Computed values

reaction N2* → 2 N* on Hf/N-terminated HfN(100) | optB88-vdW//rev-vdW-DF2 (remark: not checked against measurements; the program warned about an electronic state) | reaction energy (each species adsorbed separately): 1.13 eV
hydroxylated α-Al2O3(0001) slab bearing 15.3 bridging OH per square nanometer of surface, band of the skeletal bend at C bonded to three C and Hf (mixed with the skeletal bend at CH bonded to two C and Hf; one mode per cell) at the reacting site after the step O-H* + Hf(MeCp)2Me(OMe) → O-Hf(MeCp)2(OMe)* + CH4, 1.4 nm² surface cell | DFT (PBEsol) (remark: not checked against measurements; the product may have lower forms) | infrared intensity (per cell, field normal to the surface): 1.6 km/mol
ionizing electron–Ni(CO)3(N2) collision producing Ni(CO)3 + N2⁺ + 2e in the gas phase | r2SCAN-D4//ωB97X-D3(BJ) (remark: not checked against measurements) | thermochemical threshold energy at 0 K: 16.05 eV
CH2C(CH2)OH* on Cu(111) | rev-vdW-DF2 | shortest bond from adsorbate C to surface Cu: 2.10 Å | C-H bond length within the adsorbate: 1.09 Å | C-C bond length within the adsorbate: 1.42 Å | C-O bond length within the adsorbate: 1.36 Å | O-H bond length within the adsorbate: 0.98 Å
bare TiN(100), MoOCl4 adsorbed on a full inhibitor layer of butanal (bound by butanal → C4H7O* + ½ H2; 5.6 per nm²), 1.78 nm² cell | r2SCAN+rVV10 (remark: the adsorbed precursor is ionized, so this holds only at about one per cell) | shortest distance from the molecule's Cl to an inhibitor's H: 2.70 Å | height of the precursor's Mo above the undisturbed layer's top heavy atom: 0.4 Å | net Bader charge of the adsorbed molecule: -0.80 e
cassiterite (tin(IV) oxide), nitrogen dopant on an oxygen site next to a zinc dopant on a tin site (NO–ZnSn), charge +3, atom: Zn with 4 O at 1.85 to 2.13 Å, part of the defect | HSE06 ΔSCF on r2SCAN geometries (remark: such values missed their lab check, which had only other elements) | core-level Zn 2p binding-energy shift (relative to Zn on Sn's site at charge -2): 2.58 eV
pyrite-type osmium(IV) oxide, structure optimized with r2SCAN | PBEsol + Boltzmann transport with a constant mean free path (remark: the same calculation in r2SCAN missed its lab check) | apparent carrier density from the size of the mean Hall coefficient at 295 K: 1.08 ×10²² cm⁻³ | Hall mobility at 295 K per nm of mean free path: 3.88 cm²/(V s)
gaseous SbH3, name: antimony trihydride | B2GP-PLYP-D3(BJ)//ωB97X-D3(BJ) (remark: not checked against measurements; the ion is at best metastable) | adiabatic electron affinity: -0.72 eV | anion vertical detachment energy: 0.49 eV
a shorted capacitor of tetragonal (P4mm) KNbO3 (001) between TiC(001) electrodes, 16 cation planes thick, ending in NbO2 below and KO above, rock-salt TiC strained to fit the film, abrupt single-domain model, at the bottom electrode | r2SCAN+rVV10 (remark: this method missed its lab check; the electrode is strained by up to 8.1%; sensitive to the k-mesh; carriers spilled into the film in r2SCAN+rVV10, so barriers and fields reflect a pinned band edge, not the interface; includes any change in the interface's bonding) | change in the electron barrier on polarization switching (pointing away from the electrode minus toward it): 0.58 eV | change in the electron barrier on polarization switching (pointing away from the electrode minus toward it, scaled to a thick film): 1.05 eV | effective screening length: 0.123 Å
zirconium(IV) silicate (space group I4_1/amd, No. 141), yttrium dopant on a zirconium site (YZr), energetically preferred configuration in each charge state | HSE06 hybrid DFT (remark: not checked against measurements) | relaxation volume (charge +1, Fermi level at the valence band top): 10.2 Å³ | relaxation volume (charge +1, Fermi level at the conduction band bottom): 14.6 Å³
Sc-substituted wurtzite GaN (12.5% cation-site substitution), cell and ions relaxed to zero stress, single Ga42Sc6N48 SQS cell | r2SCAN+rVV10 (remark: the same calculation in HSE06 missed its lab check) | calculated band gap (counting any defect levels): 2.63 eV
gaseous Ir(CO)(N2), name: carbonyl(dinitrogen)iridium | r2SCAN-D4//ωB97X-D3(BJ) (remark: not checked against measurements; includes a large, rough spin-orbit shift) | vertical electron affinity: 1.33 eV | adiabatic electron affinity: 1.83 eV | anion vertical detachment energy: 2.10 eV